Zn2SnGeN4 [Pmn2_1, #31] / DFT (r2SCAN) / energy spacing of the two uppermost valence bands 0.11 eV
FrInO2 [I-42d, #122] / DFT (r2SCAN) / energy spacing of the two uppermost valence bands 0.04 eV
Ga2Te2Se [Imm2, #44] / r2SCAN+rVV10 / energy spacing of the two uppermost valence bands 0.25 eV
double perovskite Ba2LuNbO6 / DFT (r2SCAN) / energy spacing of the two uppermost valence bands 0.00 eV
Fr3RhH6 [Fm-3m, #225] / DFT (r2SCAN) / energy spacing of the two uppermost valence bands 0.00 eV
Na2Ca2WO6 [C2/m, #12] / DFT (r2SCAN) / energy spacing of the two uppermost valence bands 0.20 eV
Cs3Pb2MgBr9 [P-3m1, #164] / r2SCAN+rVV10 / energy spacing of the two uppermost valence bands 0.43 eV
C8H10FNO4 [C2, #5] / r2SCAN+rVV10 / energy spacing of the two uppermost valence bands 0.02 eV
H3O2 [C2/c, #15] / r2SCAN+rVV10 / energy spacing of the two uppermost valence bands 0.09 eV
CaAcAl3O7 [P21] / DFT (r2SCAN) / energy spacing of the two uppermost valence bands 0.00 eV
Sr2Sn3O8 [P6_3mc, #186] / DFT (r2SCAN) / energy spacing of the two uppermost valence bands 0.00 eV
CaTiSeO6 [P-31c] / DFT (r2SCAN) / energy spacing of the two uppermost valence bands 0.00 eV